Simulation summary

crystal, symmetry, theory, result, experiment
nickeline (NiAs), P63/mmc, r²SCAN-L, D_calc 7.69 g cm⁻³; total DOS at the Fermi energy 0.52 per eV per atom, "density = 7.78 g/cm³ (nickeline, from specific gravity)"
DyPdIn5, P4/mmm, r2SCAN, D_calc 8.62 g cm⁻³; decomposition energy (negative if stable) 3 meV per atom; total DOS at the Fermi energy 0.40 per eV per atom, -
Dy3Ni4Si4, Immm, r2SCAN, D_calc 7.99 g cm⁻³; decomposition energy (negative if stable) 61 meV per atom; total DOS at the Fermi energy 0.55 per eV per atom, -
TmPt3Si2, C2/m, r2SCAN, D_calc 13.61 g cm⁻³; decomposition energy (negative if stable) -7 meV per atom; total DOS at the Fermi energy 0.42 per eV per atom, -
Sr2Hf3S8, C2/m, r2SCAN, D_calc 4.83 g cm⁻³; decomposition energy (negative if stable) 13 meV per atom; atomization energy per atom 5.58 eV atom⁻¹, -
MgTi3N4, Cmmm, r2SCAN, D_calc 4.88 g cm⁻³; decomposition energy (negative if stable) -2 meV per atom; atomization energy per atom 6.13 eV atom⁻¹; total DOS at the Fermi energy 0.31 per eV per atom, -
CaAcIn2, Fm-3m, r2SCAN, D_calc 6.46 g cm⁻³; decomposition energy (negative if stable) 28 meV per atom; atomization energy per atom 3.17 eV atom⁻¹; total DOS at the Fermi energy 0.67 per eV per atom, -
TlSn2Br5, I4/mcm, r²SCAN+rVV10, D_calc 5.71 g cm⁻³; decomposition energy (negative if stable) -17 meV per atom; atomization energy per atom 2.97 eV atom⁻¹, -
SmIr3P, I4mm, r2SCAN, D_calc 14.93 g cm⁻³; decomposition energy (negative if stable) -29 meV per atom; total DOS at the Fermi energy 0.52 per eV per atom, -
hexagonal CrSi2, -, r²SCAN+rVV10, D_calc 5.19 g cm⁻³; decomposition energy (negative if stable) 21 meV per atom; atomization energy per atom 4.74 eV atom⁻¹, "density = 4.99 g/cm³ (298 K, X-ray density)"
Pr2MgSi2, P4/mbm, r2SCAN, D_calc 4.92 g cm⁻³; decomposition energy (negative if stable) -52 meV per atom; total DOS at the Fermi energy 0.37 per eV per atom, -
CaZnO2, P4/mmm, r2SCAN, D_calc 4.84 g cm⁻³; decomposition energy (negative if stable) 163 meV per atom; atomization energy per atom 4.56 eV atom⁻¹, -